DFT results

crystal	symmetry	case	functional	remark	result
beta-Si3N4	P63/m	C on Si's site next to P on Si's site, charge 0, spin 1/2, about C1 symmetry, nucleus: P with 4 N at 1.54 to 1.69 Å, part of the defect, 3.36 Å from the atom with the most spin	PBEsol on HSE06 geometries	-	integrated spin magnetization in the atom's Voronoi volume 0.006 electrons
C	Fd-3m	O on C's site next to a vacancy of C, charge -1, spin 3/2, about Cs symmetry, nucleus: C with 3 C at 1.49 to 1.50 Å, 4.23 Å from the atom with the most spin, mean of 3 alike	r2SCAN on HSE06 geometries	the ground state is unsure	integrated spin magnetization in the atom's Voronoi volume 0.523 electrons
4H-SiC	P63mc	B on Si's site, 4H polytype, charge 0, spin 1/2, on the hexagonal site of Si, about Cs symmetry, nucleus: C with 4 Si at 1.88 to 1.89 Å, 2.96 Å from the atom with the most spin	r2SCAN on HSE06 geometries	-	integrated spin magnetization in the atom's Voronoi volume 0.042 electrons
diamond cubic Si	Fd-3m	Au on Si's site next to B on Si's site, charge +1, spin 1/2, about C3v symmetry, nucleus: Si with 4 Si at 2.35 to 2.36 Å, 5.74 Å from the atom with the most spin, mean of 3 alike	HSE06	sensitive to the k-mesh	integrated spin magnetization in the atom's Voronoi volume 0.012 electrons; s contribution to the site's PAW-sphere spin magnetisation 0.001 electrons; spin-up minus spin-down p occupation in the atom's PAW sphere 0.005 electrons
quartz (SiO2)	No. 154	point defect Sn_Si, charge -1, spin 1/2, about C1 symmetry, nucleus: Si with 4 O at 1.57 to 1.63 Å, 3.37 Å from the atom with the most spin	PBEsol on HSE06 geometries	a lower, rearranged state exists	integrated spin magnetization in the atom's Voronoi volume 0.004 electrons
cubic Y2O3	Ia-3	interstitial O, charge -1, spin 1/2, about C1 symmetry, nucleus: Y with 7 O at 2.26 to 2.38 Å, 2.26 Å from the atom with the most spin, mean of 2 alike	PBEsol on HSE06 geometries	this charge is never the stable one	integrated spin magnetization in the atom's Voronoi volume -0.005 electrons
monoclinic HfO2	P21/c	C on O's site next to F on O's site, charge 0, spin 1/2, on the O site with 4 Hf at a mean 2.20 Å and the O site with 3 Hf at a mean 2.08 Å, about C1 symmetry, nucleus: Hf with 5 O at 2.02 to 2.27 Å, 1 C at 2.19 Å and 1 F at 2.34 Å, 2.19 Å from the atom with the most spin	PBEsol on HSE06 geometries	this charge is never the stable one	integrated spin magnetization in the atom's Voronoi volume 0.032 electrons
zinc-blende Si0.5Ge0.5	-	point defect B_i, an ordered alloy, charge 0, spin 1/2, about Cs symmetry, nucleus: Si with 1 B at 1.96 Å and 3 Ge at 2.38 to 2.47 Å, 2.92 Å from the atom with the most spin	r2SCAN on HSE06 geometries	this charge is never the stable one	integrated spin magnetization in the atom's Voronoi volume 0.016 electrons
GaP	-	point defect V_P, charge 0, spin 1/2, about Cs symmetry, nucleus: Ga with 4 P at 2.36 to 2.37 Å, 3.92 Å from the atom with the most spin, mean of 2 alike	HSE06	this charge is never the stable one	integrated spin magnetization in the atom's Voronoi volume 0.014 electrons; s contribution to the site's PAW-sphere spin magnetisation 0.004 electrons; spin-up minus spin-down p occupation in the atom's PAW sphere 0.007 electrons; d-projected spin magnetization within the atom's PAW sphere 0.002 electrons
monoclinic Ga2O3	-	point defect Ni_Ga, charge -1, spin 1, on the Ga site with 6 O at a mean 2.00 Å, about Cs symmetry, nucleus: Ni with 6 O at 2.01 to 2.14 Å, part of the defect and with the most spin	PBEsol on HSE06 geometries	-	integrated spin magnetization in the atom's Voronoi volume 1.575 electrons
tetragonal TiSrO3	-	point defect V_Ti, charge -1, spin 1/2, about C1 symmetry, nucleus: Sr with 12 O at 2.50 to 2.94 Å, 2.5 Å from the atom with the most spin	HSE06	this charge is never the stable one; the state is in doubt; some of the distortion may be the host's own	integrated spin magnetization in the atom's Voronoi volume 0.000 electrons; s contribution to the site's PAW-sphere spin magnetisation -0.001 electrons; d-projected spin magnetization within the atom's PAW sphere -0.001 electrons
InP	-	point defect P_i, charge +2, spin 1/2, about C3v symmetry, nucleus: In with 4 P at 2.53 to 2.75 Å, 5.04 Å from the atom with the most spin, mean of 3 alike	DD-PBE0 on HSE06 geometries	this charge is never the stable one	integrated spin magnetization in the atom's Voronoi volume 0.006 electrons
wurtzite AlN	P63mc	O on N's site next to a vacancy of Al, charge 0, spin 1, about Cs symmetry, nucleus: Al with 4 N at 1.87 to 1.89 Å, 1.87 Å from the atom with the most spin, mean of 2 alike, the lower in isotropic coupling's size of 2 such	r2SCAN on HSE06 geometries	-	integrated spin magnetization in the atom's Voronoi volume -0.003 electrons
hexagonal La2O3	-	N_O-V_La, charge +1, spin 1/2, on the O site with 4 La at a mean 2.39 Å, about C1 symmetry, nucleus: La with 7 O at 2.30 to 2.78 Å, 3.73 Å from the atom with the most spin	HSE06	-	integrated spin magnetization in the atom's Voronoi volume 0.006 electrons; spin-up minus spin-down p occupation in the atom's PAW sphere 0.001 electrons; d-projected spin magnetization within the atom's PAW sphere 0.003 electrons; f-orbital spin population in the atom's PAW sphere 0.001 electrons
HfSiO4	I41/amd	vacancy of O next to interstitial H, charge -2, spin 1/2, about C1 symmetry, nucleus: Si with 4 O at 1.58 to 1.64 Å, 3.23 Å from the atom with the most spin	r2SCAN on HSE06 geometries	-	integrated spin magnetization in the atom's Voronoi volume 0.005 electrons
GaAs	-	point defect V_Ga, charge -1, spin 1, about C3v symmetry, nucleus: Ga with 4 As at 2.43 to 2.48 Å, 4.58 Å from the atom with the most spin, mean of 3 alike	PBEsol on HSE06 geometries	probably depends on the cell's size	integrated spin magnetization in the atom's Voronoi volume 0.008 electrons